Calculated properties

crystal; system; theory; remark; binding energy to the wall (positive if they attract) [eV]
Sr_Hf–V_O pair at the 180° (100) DW in polar o-phase Hf0.5Zr0.5O2 (Pca2_1); with the tetragonal pattern reversed and the polar layers in register, cations ordered in planes that alternate along c, charge 0, defect at (0, 0, 0) and (0.25, -0.25, 0.25) of the non-polar parent's cell, 3-fold O site, one defect per 51 Å² of wall; PBEsol on r²SCAN+rVV10 geometries; "not checked against measurements; the wall slides freely from some places"; 1.156
O_i at the (100) 180° domain wall in Pca2₁ Hf0.5Zr0.5O2; with the tetragonal pattern reversed and the polar layers in register, cations ordered in planes that alternate along c, charge -2, defect at (0, 0, 0.5) of the non-polar parent's cell, one defect per 51 Å² of wall; LDA on r²SCAN+rVV10 geometries; "not checked against measurements; the extra O can hold its layer partly reversed; the wall slides freely from some places; uncorrected for its images' field, which can attract the wall"; 0.391